Calculated properties

We ran HISS on RuCoCuAl (F-43m) and found that its theoretical E_gap is 0.00 eV.
When the (10-11) surface of BaGa3 (P63/mmc) (10.9 Å film) is calculated with HSE06, the theoretical E_gap is 0.00 eV.
When K4InCl5 (I4/m) is calculated with HSE06, the theoretical E_gap is 4.12 eV.
When Zr5RuFe4(110) surface (P4/mmm) (slab thickness = 4.5 Å) is calculated with HSE06, the theoretical E_gap is 0.00 eV.